Compound  Symmetry  Case  Method  Remark  Result
Ta2N  P-31m  Mo migration by the vacancy mechanism, on Ta's site, paired with a vacancy of Ta  RPBE on r²SCAN geometries  not checked against measurements  solute-vacancy binding energy (positive if they attract) 0.24 eV
W_1 on Al(111)  -  unreacted with the surface  RPBE  the same calculation in r2SCAN+rVV10 missed its lab check  binding energy against the free atom (positive if bound) 3.62 eV
clean monoclinic ZrO2(-111)  -  ordered monolayer of the sulfonic acid C12H26O3S (R-SO3H → RSO3* + H*, R = dodecyl, H* on a surface anion), 4.51 molecules per nm², 2 per cell  rev-vdW-DF2  this kind of calculation missed its lab check; such tilts were far too large  mean tilt of the tails from the surface normal 39 degrees
gaseous Hdmamp  -  name: 1-dimethylamino-2-methyl-2-propanol  ωB97X-D3(BJ)  -  zero-point energy 5.756 eV
non-crystalline In-Ga oxide of metal composition In:Ga = 1:1  -  In atom (bonded to 6 O at 2.07 to 2.41 Å), defect-free, quenched sample 1  LAK on r²SCAN geometries  such values missed their lab check, which had only other elements; a learned potential made the glass; the sign means little, as η is near 1  quadrupole coupling C_Q of ¹¹⁵In 199 MHz
Cu (copper)  #225  interstitial O at the (111) extrinsic stacking fault  r²SCAN  -  Bader charge of O (on the lowest site in the fault) -1.16 e; distance from O to its nearest atom (on the lowest site in the fault) 1.955 Å; Bader charge of O (far from the fault) -1.17 e; distance from O to its nearest atom (far from the fault) 1.963 Å; relaxation volume (far from the fault) 11.6 Å³
gaseous Fe(CO)2⁺  -  quartet, cation of: dicarbonyliron  ωB97X-D3(BJ)  -  Fe-C distance (center to ligand) 1.970 Å; C-Fe-C angle 180 degrees
gaseous W(NH2NH)(OH)Cl4  -  -  ωB97X-D3(BJ)  -  dipole moment 4.19 D
Ru(0001) with one fcc-bound H atom per top-layer Ru atom  -  F atom (bonded to Ru of the surface) of adsorbed atomic F, coverage 0.99 per nm²  PBEsol ΔSCF on r²SCAN+rVV10 geometries  not checked against measurements; at best metastable, as a reacted form is lower  core-level F 1s binding-energy shift (relative to F bonded to H in gaseous HF, after adding the adsorbate-free surface's work function) -7.65 eV
ZnInGaO4 (indium gallium zinc oxide)  #160  platinum at the indium position  DD-RSH-CAM  this charge state isn't settled  distance from the Pt atom to its nearest neighbour, O (charge +3) 1.98 Å; displacement of the Pt atom from the lattice site (charge +3) 0.05 Å; distance from the Pt atom to its nearest neighbour, O (charge +1) 2.03 Å; displacement of the Pt atom from the lattice site (charge +1) 0.00 Å; distance from the Pt atom to its nearest neighbour, O (charge 0) 2.06 Å; displacement of the Pt atom from the lattice site (charge 0) 0.02 Å
C-for-Si substitution at the Ti(0001)/Si-terminated CoSi2(111) CSL interface  -  most stable site, one solute atom per 0.86 nm², matched at 7:12 surface cells, rotated by 10.9°, Ti strained by -2.2% and -2.2%  r²SCAN  an idealized interface, with no sites tried inside the Ti; the partner has distorted; the host has moments that may be an artifact; the interface was relaxed in a higher electronic state  shortest C-Ti distance from the solute 2.01 Å; shortest C-Co distance from the solute 2.35 Å; Bader charge of the C solute -1.88 e; Voronoi volume of the C solute 10.3 Å³
reaction MoO2(OH)(g) + e⁻ → MoO2(g) + OH⁻(g)  -  -  PBE0-D3(BJ)//ωB97X-D3(BJ)  not checked against measurements  thermochemical threshold energy at 0 K 3.19 eV
a-SiO2 with OH coverage of 4.1 nm⁻²  -  surface O atom (bonded to Si, and to Si of the adsorbate; 0.5 Å below the adsorbate-free surface's top heavy atom) beside the adsorbed product of the step O-H* + SiH3(NSi2H6) → O-SiH2(NSi2H6)* + H2, coverage 0.69 per nm²  r²SCAN on r²SCAN+rVV10 geometries  one small patch, and a learned potential made the glass; the surface is metastable, as it has a lower form; the product may have lower forms  Bader charge of O (ground state) -1.63 e; Bader charge of O (with the core hole, counting its charge) -0.91 e
SiH2I2 adsorbed on W(110)-(2×1)-O with 0.5 ML O in threefold hollows  -  coverage 0.88 per nm², intact  r²SCAN+rVV10  at best metastable, as a reacted form is lower in r2SCAN+rVV10  net Bader charge on the adsorbate 0.14 e; work function change on adsorption -0.87 eV
isolated neutral Zr–La diatomic system  -  lowest electronic state found, relative to the separate atoms  scalar-relativistic r²SCAN  not checked against measurements; r2SCAN's free Zr atom has a configuration that isn't the lowest in CCSD(T); r2SCAN's free La atom has a configuration that isn't the lowest in CCSD(T)  interaction energy (1.8 Å apart) 6.179 eV; interaction energy (2 Å apart) 0.247 eV; interaction energy (2.2 Å apart) -1.832 eV; interaction energy (2.4 Å apart) -2.490 eV
ZrN  Fm-3m  Cl trapped at a vacancy of Zr, Cl next to 6 N and 4 Zr, including the vacancy's formation, Cl taken from Cl2 gas, removed Zr referred to the pure element  RPBE on rescaled r²SCAN geometries  not checked against measurements  solution energy (without zero-point energy) 5.83 eV; solution energy (with zero-point energy from r2SCAN) 5.87 eV